Calculated properties

## sodium lithium antimonide (NaLi₂Sb) (Fm3̄m), (110) face, thickness t = 21.5 Å
hybrid DFT (HSE06) results
theoretical minimum vertical band gap: 1.385 eV